Computed values

At the PET-OMat-S (machine-learned potential) level, Ni₂Co₅Fe₇ in No. 10 shows a bulk modulus of 166 GPa.
According to PBEsol, Bi2RuFeO6 in R3 (+2% biaxial strain in the (0001) plane) has a volume of 12.2 Å³/atom.